First-principles data

At the PET-OMat-S (machine-learned potential) level, monoclinic Ga2SeTeS in Cc shows a heat of formation of -0.5 eV per atom. According to GAM, orthorhombic Co2YLaGe2Si4 in Amm2 has a heat of formation of -0.5 eV per atom. According to PBEsol, hexagonal Bi2CuSr2Li in P-6m2 has a heat of formation of -0.7 eV per atom. According to BEEF-vdW, rhombohedral Ge3Pb6C in R3m (remark: doubtful: it includes the strain energy of another functional's geometry) has a heat of formation of 0.6 eV per atom. At the TM level, orthorhombic AlYSc4N6 in Amm2 shows a heat of formation of -1.7 eV per atom. At the PET-MAD-S 1.6 (machine-learned potential) level, monoclinic Cd2Sn2STe2Se in Pm (remark: doubtful: it includes the strain energy of another functional's geometry) shows a heat of formation of -0.4 eV per atom. At the PBEsol level, Pb3Zn2SeSTe3 in Cm shows a heat of formation of -0.3 eV per atom. At the optB86b-vdW level, rhombohedral WPbF6 in R-3 (remark: doubtful: it includes the strain energy of another functional's geometry) shows a heat of formation of -2.3 eV per atom. At the r2SCAN level, triclinic PbSn7O12 in P1 shows a heat of formation of -1.4 eV per atom. According to r2SCAN+rVV10, TiZrCu in I4mm has a heat of formation of -0.1 eV per atom. According to r2SCAN, orthorhombic SnZnCuTi in Pmmm has a heat of formation of -0.2 eV per atom. According to r2SCAN, Ti2N2S in I4/mmm (remark: doubtful) has a heat of formation of -1.6 eV per atom. According to LDA, Na2B2ZrO6 in R-3m (remark: doubtful: it includes the strain energy of another functional's geometry) has a heat of formation of -2.8 eV per atom. According to PET-MAD-S 1.6 (machine-learned potential), orthorhombic AlV in Cmmm has a heat of formation of -0.2 eV per atom. According to mBEEF, tetragonal Rh3Nb2Mg in P4/mmm has a heat of formation of -0.5 eV per atom. According to PBEsol, trigonal BeCd2SSe2 in P3m1 has a heat of formation of -0.6 eV per atom.